Al5N2As3 [R3m] was studied in DFT-HSE06, where its atomic volume equals 17.4 A^3/atom.
cubic Y₆AlGaN₂ (yttrium aluminum gallium nitride) [Fm3̄m, cubic] was studied in PET-OMat-S (machine-learned potential), where its VRH shear modulus G equals 67.32 GPa, its E_Hill equals 160.1 GPa, its maximum phonon frequency at Γ (simulation cell) equals 426.7 cm⁻¹, its ΔE_mix vs. Pm3̄m Y₃GaN and Pm3̄m Y₃AlN equals 0.343 meV atom⁻¹, its Poisson's ratio (Hill) equals 0.189 and its longitudinal wave speed cL in a polycrystal equals 5.890 km s⁻¹.